Crystal, Symmetry, System, Method, Remark, Result
"tantalum cluster containing 3 atoms, supported on molybdenum(110)", -, "lowest-energy structure found, unreacted with the surface", r2SCAN+rVV10, this method missed its lab check, energy gain per atom on clustering of isolated adatoms (positive if clustering is favorable) 0.50 eV; ΔE for detaching one adatom to infinite separation on the surface 0.93 eV; E_form per atom (vs. bulk metal) 0.73 eV; Eb/n relative to isolated gas-phase atoms (positive = bound) 7.58 eV
amorphous In-Ga-Zn-O (In:Ga:Zn = 3:1:2), -, "In atom (with a share of the trapped electrons; neighbours O at 2.05, 2.08, 2.27, 2.33 and 2.59 Å; nearest metal In at 2.82 Å; 3.59 Å from the defect) at interstitial H (charge -1; as a hydroxyl; nearest metals Zn at 2.2 Å, In at 2.5 Å, In at 2.7 Å, Ga at 3.3 Å and Ga at 3.3 Å)", LAK on r2SCAN geometries, "such values missed their lab check, which had only other elements; a learned potential made the glass; the structure isn't a minimum in HSE06; it may ionize in a larger cell; metals trap two of the electrons, and in HSE06 such forms are almost never as stable as charge +1; includes a lasting rearrangement of the glass", C_Q(¹¹⁵In) 243 MHz; asymmetry parameter of the nuclear quadrupole interaction 0.79
gas-phase reaction B(nPr)Cl2 → BHCl2 + propene, -, -, PBE0-D3(BJ), the same calculation in ωB97M-V missed its lab check, single-step enthalpy barrier at 298 K 151.5 kJ mol⁻¹; one-step activation entropy at 298 K and 1 bar -11 J/(mol K)
Ge on W's site in free-standing monolayer 2H-WS2, -, -, r2SCAN+rVV10+SOC, such values missed their lab check, trap level Et − Ev (-/2-) 1.75 eV; trap depth Ec − Et (-/2-) -0.03 eV; charge-state transition energy E(-1/-2) on the absolute vacuum scale -3.98 eV
Σ87 (11 -7 2)[11-2] symmetric tilt grain boundary in bcc Ta, -, -, DFT (PBEsol), the same calculation in r2SCAN missed its lab check; may depend on the cell's size, EGB 1.555 J m-2
gas-phase dissociative ionization e⁻ + MoCp(OH) → MoCp⁺ + OH + 2 e⁻, -, -, r2SCAN-D4//ωB97X-D3(BJ), not checked against measurements, thermochemical threshold Eth(0 K) 11.16 eV
gas-phase reaction Pb(OMe)4 → PbH(OMe)3 + HCHO, -, -, transition-state theory on PBE0-D3(BJ), not checked against measurements, "common logarithm of the unimolecular rate coefficient in the high-pressure limit (s⁻¹), 200 °C -6.7; common logarithm of the unimolecular rate coefficient in the high-pressure limit (s⁻¹), 300 °C -3.2; common logarithm of the unimolecular rate coefficient in the high-pressure limit (s⁻¹), 400 °C -0.7"
a-SiO₂ at a surface coverage of 4.1 OH/nm², -, "reaction O-H* + Si2H6 → O-SiH2(SiH3)* + H2 (first ligand exchange), in-plane supercell area of 1.45 nm²", r2SCAN+rVV10, one patch of a glass that a learned potential made, "H-H distance at the transition state (a bond that the reaction forms) 1.04 Å; saddle-point distance R(Si···O) of the bond formed in the reaction 1.82 Å; saddle-point distance R(H···O) of the bond formed in the reaction 1.41 Å; O-H distance at the transition state (a bond that the reaction breaks, shorter of two) 1.07 Å; O-H distance at the transition state (a bond that the reaction breaks, longer of two) 1.17 Å; saddle-point distance R(Si···H) of the bond broken in the reaction 1.73 Å"
wurtzite AlN with La on 8.33% of the cation sites, -, "(0001) film at 0% biaxial strain, one quasi-random Al44La4N48 cell", r2SCAN+rVV10, not checked against measurements, "longitudinal bulk acoustic wave velocity along the c axis, open circuit 9.78 km s⁻¹"
Al(C₂H₅)I₂* -> Al(C₂H₅)I* + I* on γ-TiAl(110) with Al termination, -, -, rev-vdW-DF2, -, "dTS(Al-I), breaking bond 3.19 Å; absolute value of the transition-state imaginary frequency, frozen slab 17 cm⁻¹; q_Bader(ads) at the TS -1.05 e; zero-point vibrational energy correction to the forward reaction barrier 0.00 eV"
elimination of a neutral Cl atom from gaseous C₂H₃Cl⁻ (a loosely bound anionic complex) to form C₂H₃⁻, -, parent molecule: chloroethylene, ωB97M-V//ωB97X-D3(BJ), not checked against measurements; the ion is at best metastable, energy of dissociation at 0 K 3.24 eV
"e + FeH(CO)₂ → CO + FeH(CO)+ + 2e (dissociative ionization, gas phase)", -, -, B2GP-PLYP-D3(BJ)//ωB97X-D3(BJ), not checked against measurements; a ground state's spin is unsure; spin-contaminated, thermochemical threshold Eth(0 K) 8.36 eV
"Si0.5Ge0.5(100)-(2×1), with one H on each dimer atom", -, "C atom (in C2H5O; bonded to 3 H and C) of reacted MeCHO (turned into C2H5O (with H from the slab, on Si)), coverage 0.82 per nm²", r2SCAN+rVV10, one random arrangement of the alloy; other products may be lower, C–H bond length 1.09 Å; length of the C–C bond 1.51 Å; height h above the top non-H atom of the adsorbate-free slab 3.3 Å
the gas-phase oxidative addition Ir(acac)(cod) + HI → IrH(acac)(cod)I, -, "acac: acetylacetonate, cod: 1,5-cyclooctadiene", transition-state theory with Eckart tunneling on PBE0-D3(BJ)//ωB97X-D3(BJ), "the same calculation in ωB97M-V missed its lab check on rates; overstated, as the saddle lies below the reactants; may be far slower at low pressure", log₁₀ of the rate coefficient in cm³ molecule⁻¹ s⁻¹ at 100 °C in the high-pressure limit -10.7; log₁₀ of the rate coefficient in cm³ molecule⁻¹ s⁻¹ at 200 °C in the high-pressure limit -11.5; log₁₀ of the rate coefficient in cm³ molecule⁻¹ s⁻¹ at 300 °C in the high-pressure limit -12.0; log₁₀ of the rate coefficient in cm³ molecule⁻¹ s⁻¹ at 400 °C in the high-pressure limit -12.3
"SiH₃I adsorbate on TaSi₂(10-12), Si-terminated", -, -, r2SCAN+rVV10//rev-vdW-DF2, the same calculation in rev-vdW-DF2 missed its lab check on binding energies, "G_ads (harmonic), 10 Pa, 200 °C 0.72 eV; G_ads (harmonic), 10 Pa, 300 °C 0.94 eV; G_ads (harmonic), 10 Pa, 400 °C 1.17 eV"
the gas-phase dissociative electron attachment e⁻ + AlCl2(dmae) → AlCl2⁻ + dmae, -, dmae: 2-dimethylaminoethoxo, ωB97M-V//ωB97X-D3(BJ), not checked against measurements, thermochemical threshold Eth(0 K) 3.77 eV
OH⁻ attack on Si(SiH₃)₃–Cl (molecular model of silicon after a halogen etch) in water with rupture of the Si–Cl bond, -, "direct reaction in 1 M etchant without forming an adduct, 3 extra explicit solvent waters", r2SCAN-D4/SMD//B3LYP-D4, "this method missed its lab check; rough, as its top isn't a saddle", Gibbs energy of activation at 25 °C taken as the largest increase from the reactants or any preceding minimum 41.9 kJ mol⁻¹; log10(k_Eyring/s⁻¹) per bond at 25 °C with 1 mol/L etchant 5.5
InGaZnO₄ in the amorphous phase, -, "Zn atom (bonded to 4 O; 3.89 Å from the defect) at an O vacancy holding two H (charge 0; as two H on metals; the missing O was bonded to 2 Ga and 1 Zn; nearest metals Ga at 1.7 Å, Ga at 1.9 Å, Zn at 2.0 Å, Zn at 3.8 Å and In at 3.9 Å)", DFT (r2SCAN), not checked against measurements; a learned potential made the glass; with the core hole its sign may differ, "Zn 1s binding energy shift without final-state effects, relative to the Zn average in the defect-free film -0.14 eV; initial-state chemical shift of the Zn 1s XPS binding energy from the same atom's defect-free value -0.01 eV"
monoclinic arsenic selenide, P2₁/c, "Si_Se center, 4e position, CN = 2 (As), average neighbour distance 2.43 Å", hybrid DFT (HSE06), a charge may not be stable, trap level Et − Ev (-/2-) 1.24 eV; trap depth Ec − Et (-/2-) 0.82 eV
"loss of one H atom from adsorbed CH₃CH₂CH to the surface, forming CH₃CH₂C* and H*, on Si-terminated TiSi₂ (C54) (111)", -, -, r2SCAN+rVV10//rev-vdW-DF2, the same calculation in rev-vdW-DF2 missed its lab check, activation barrier relative to the adsorbed reactant 0.63 eV
amorphous In-Ga-Zn-O (In:Ga:Zn = 2:1:1), -, "O atom (bonded to 2 In and 1 Ga; 2.72 Å from the defect) at an O vacancy holding one H (charge -1; as H on metal; the missing O was bonded to 1 In and 2 Ga; nearest metals Ga at 1.9 Å, In at 2.0 Å, Ga at 2.7 Å, Zn at 3.1 Å and Zn at 3.3 Å)", HSE06 on r2SCAN geometries, "such values missed their lab check; a learned potential made the glass; it may ionize in a larger cell; metals trap two of the electrons, and in HSE06 such forms are almost never as stable as charge +1", ¹⁷O quadrupolar coupling constant C_Q -4.26 MHz
reaction Ta((CH3)3CN)(N(CH3)2)3(NH2)* → Ta((CH3)3CN)(HN(CH3)2)(N(CH3)2)2(NH)* on N-terminated ε-TaN(10-11), -, -, harmonic transition-state theory on r2SCAN+rVV10//rev-vdW-DF2, the same calculation in rev-vdW-DF2 missed its lab check on barriers, "200 °C forward rate constant, log10(k/s⁻¹) -0.4; 300 °C forward rate constant, log10(k/s⁻¹) 1.8; 400 °C forward rate constant, log10(k/s⁻¹) 3.4; log₁₀ of the backward rate constant kb (s⁻¹) at 300 °C 2.1"
regular O site near the interface between amorphous In₂O₃ and amorphous HfO₂ on top of it, -, "2.4 Å into the amorphous In2O3 from interface 1, total charge +1, reaction: O-H → H on another O, sought towards the channel's middle", HISS + transition-state theory with a kT/h prefactor, one path at one site in one model; not checked against measurements, log10 of the zero-point-energy-corrected forward reaction frequency in Hz (s⁻¹) at 125 °C 9.5; log10 of the zero-point-energy-corrected forward reaction frequency in Hz (s⁻¹) at 400 °C 11.1; log10(k_rev/s⁻¹) with zero-point energy correction at 125 °C -7.2; log10(k_rev/s⁻¹) with zero-point energy correction at 400 °C 1.3
NH₃ adsorbed on H-terminated Ge(100)-(2×1) with one H per dimer atom, -, "molecular adsorption, coverage 0.78 nm⁻²", RPA+rSE@PBEsol//r2SCAN+rVV10, not checked against measurements, "electronic adsorption energy ΔE_ads, exothermic negative -0.29 eV"